the reaction HCO* → CH* + O* on Al/Cu-terminated θ-CuAl2(101)
functional: rev-vdW-DF2
C-O bond length in the transition state (breaking bond): 1.88 Å
modulus of the imaginary harmonic frequency of the transition structure on a rigid slab: 373 1/cm
net charge on the adsorbate at the saddle point (Bader partitioning): -2.55 e
ZPE correction to Ea,fwd: -0.06 eV